Simulation summary

Task: estimate the DFT-HSE06 result for a Ga vacancy near the interface between Al$_{2}$SiO$_{5}$ and GaN(0001) (0.8 Å into the GaN from interface 1, the Ga face, (0001), of GaN against Al2SiO5, at a site bonded to 3 N + 1 O) (remark: one site in one model; the defect moves or rebonds away from this site; includes a wider rearrangement of the stack; not converged with the cell's size; this method missed its lab check).
Answer: (+3/+1) charge transition level above the VBM of amorphous Al$_{2}$SiO$_{5}$ 2.14 eV and thermodynamic transition level (+3/+1), energy below the conduction band minimum of amorphous Al$_{2}$SiO$_{5}$ 3.57 eV